DFT-PBEsol gives VFeP (F-43m) (remark: doubtful: the gap is so narrow that the bands may be inverted) a mean electron mass of 0.42 electron masses.

DFT (LDA) predicts that Cd4HgZnS6 (cadmium mercury zinc sulfide) (Cm, monoclinic) (at 2 GPa) has a mean electron mass of 0.08 electron masses.

rev-vdW-DF2 gives MgBaNa2PNO8 (P3, trigonal) (+2.4% uniaxial strain parallel to [11-20]) a mean electron mass of 0.57 electron masses.

DFT-PBEsol gives Cs2NaYCl6 (cesium sodium yttrium chloride) (Fm-3m, cubic) a mean electron mass of 1.36 electron masses.

PBE+D3(BJ) predicts that InLiPI (R3m, rhombohedral) (at 0.5 GPa) has a mean electron mass of 0.38 electron masses.

PBE+D3(BJ) gives InGaAl8Sb10 (indium gallium aluminum antimonide) (Cm, monoclinic) a mean electron mass of 0.07 electron masses.

DFT-PBEsol predicts that HfSiC2 (Cm, monoclinic) (remark: doubtful: the k-points may have missed a band edge, or a crossing of bands) has a mean electron mass of 0.56 electron masses.

rSCAN predicts that Sc2InGaO6 (scandium indium gallium oxide) (P-3m1, trigonal) (+1.6% (0001) biaxial strain) has a mean electron mass of 0.31 electron masses.